Calculated properties

Calculations on CuZn2(AsO4)2 [P-1] (at 600 K) with r2SCAN meta-GGA yield a size of cubic forces relative to harmonic forces in per cent for classical thermal motion of 23, a percentage contribution of four-phonon processes to the scattering of heat-carrying phonons of 15 and a percentage contribution of tunneling to thermal conductivity of 16.

Calculations on monoclinic AlZn2AsO6 [C2/c, no. 15] with r2SCAN meta-GGA yield a one-dimensional r.m.s. amplitude of vibration of zinc atoms at 298 K of 0.075 Å, a one-dimensional r.m.s. amplitude of vibration of aluminum atoms at 298 K of 0.064 Å, a one-dimensional r.m.s. amplitude of vibration of arsenic atoms at 298 K of 0.057 Å and a one-dimensional r.m.s. amplitude of vibration of oxygen atoms at 298 K of 0.074 Å.

With r2SCAN meta-GGA, we obtain for orthorhombic Y2NCl3 [Pbcn, no. 60] a frequency of the strongest IR mode of 432 cm-1, an infrared intensity IIR of the strongest IR-active phonon of 1496 km/mol, an IR intensity summed over all modes of 3734 km/mol and a highest infrared-active longitudinal optical mode frequency of 609 cm-1.

Calculations on the Dy 3d core level of Dy3Ni13B2 [P6/mmm] (reference: dysprosium, in space group 194) with r2SCAN meta-GGA yield a shift in binding energy of -0.04 eV, an initial-state component of the XPS chemical shift of -0.68 eV and a screening contribution to ΔEB of 0.64 eV.

Calculations on YP5O14 [C2/c] (at 600 K) with r2SCAN meta-GGA yield a frequency ω at which the normalized cumulative κL of 100 nm grains reaches 50% of 47 cm-1 and a frequency ω at which the normalized cumulative κL of 100 nm grains reaches 90% of 440 cm-1.

With HSE06+SOC, we obtain for holes in Ba2ZnTeO6 [R-3m] a thermoelectric power (TEP) at 600 K with doping of 1e+18 per cubic centimetre of 782 uV/K, a thermoelectric power (TEP) at 600 K with doping of 1e+19 per cubic centimetre of 584 uV/K, a thermoelectric power (TEP) at 600 K with doping of 1e+20 per cubic centimetre of 385 uV/K and a thermoelectric power (TEP) at 600 K with doping of 1e+21 per cubic centimetre of 186 uV/K.

Calculations on Mg3TeO6 [R-3] with r2SCAN meta-GGA yield an average vibrational frequency of the magnesium atoms of 316 cm-1, an average vibrational frequency of the tellurium atoms of 272 cm-1 and an average vibrational frequency of the oxygen atoms of 472 cm-1.

Calculations on TaVO4 [C2/m] (at 600 K) with r²SCAN+U yield a phononic part of the thermal conductivity for heat flow along the crystallographic a axis of 5.9 W/m·K, a κ_lat (b axis) of 9.5 W/m·K and a κ_lat (c axis) of 5.1 W/m·K.

Calculations on MgCrBO4 [Pnma] (at 300 K) with r²SCAN+U yield a κL ∥ a (within one 100 nm grain) of 6.5 W/m·K, a κL along b in a single 100 nm grain of 16 W/m·K and a lattice thermal conductivity along the c axis within a single 100 nm grain of 16 W/m·K.

With r²SCAN+rVV10, we obtain for BaAgScSe3 [Cmcm] a maximum phonon frequency of 250 cm-1, a highest Γ-point LO phonon wavenumber of 250 cm-1, an average phonon frequency of 124 cm-1, a first-moment Debye temperature of 238 K, a maximum phonon gap width Δω_max of 0 cm-1 and a zero-point energy (ZPE) of 23.0 meV per atom.

With r2SCAN meta-GGA, we obtain for cubic lithium hexahydridoplatinate(IV) [Fm-3m, no. 225] (remark: without LO-TO splitting) a maximum zone-center phonon frequency (no LO-TO splitting) of 2213 cm-1.

With r²SCAN and r²SCAN+rVV10, we obtain for hexagonal indium monotelluride [P-6m2, no. 187] (remark: signs depend on the cell's orientation) an electronic contribution to the Pockels coefficient r22 of 3.39 pm/V.